Simulation summary

We ran LDA on hexagonal-diamond Ge (P63/mmc) (at 1.5 GPa) and found that its enthalpy relative to the diamond phase is 14.10 meV per atom.